DFT results

BiCHf2 [P6_3/mmc, no. 194] | TPSS | density of states N(E) averaged over approximately E_F ± 0.2 eV: 0.427 states/eV per atom
N3Ti2Zr [I4/mmm, no. 139], uniaxial strain ∥ [110]: -1.5% | GGA-PBEsol | density of states N(E) averaged over approximately E_F ± 0.2 eV: 0.381 states/eV per atom | strain-induced change in total energy: 4.016 meV per atom | σ_uniaxial (tensile > 0): -8.668 GPa
Al2In6O [Fm-3m, no. 225] | HSE | density of states N(E) averaged over approximately E_F ± 0.2 eV: 0.368 states/eV per atom
AlHf5 [P-62m, no. 189], using the Ti5Al cell parameters | GGA-PBEsol | density of states N(E) averaged over approximately E_F ± 0.2 eV: 0.565 states/eV per atom
TaAgCu [P4/nmm], -1.5% uniaxial strain along [100] | r²SCAN | density of states N(E) averaged over approximately E_F ± 0.2 eV: 0.378 states/eV per atom | strain-induced change in total energy: 2.427 meV per atom | σ_uniaxial (tensile > 0): -3.302 GPa
Mg3LiAg2 [P4/mmm] | LDA | density of states N(E) averaged over approximately E_F ± 0.2 eV: 0.323 states/eV per atom
CoHf3Sb2Ti3 [P-62m, no. 189] | LDA | density of states N(E) averaged over approximately E_F ± 0.2 eV: 0.757 states/eV per atom
Ti5Ni3 [P4/mmm] | r²SCAN | density of states N(E) averaged over approximately E_F ± 0.2 eV: 0.972 states/eV per atom
Ge2Mg4NiPd [P-6m2, no. 187] | GGA-PBEsol | density of states N(E) averaged over approximately E_F ± 0.2 eV: 0.300 states/eV per atom
Ag2FeNi [P4mm, no. 99], using the FeNiCu2 cell parameters | LDA | density of states N(E) averaged over approximately E_F ± 0.2 eV: 0.705 states/eV per atom | ⟨v_F⟩: 3.533 10⁵ m/s | DOS spin polarization near E_F: -29.04 % | largest on-site spin moment: 2.069 μB
AgInSeTe [R3m, no. 160] | TM | density of states N(E) averaged over approximately E_F ± 0.2 eV: 0.254 states/eV per atom
AuBaP [P-6m2, no. 187] | r²SCAN-L | density of states N(E) averaged over approximately E_F ± 0.2 eV: 0.090 states/eV per atom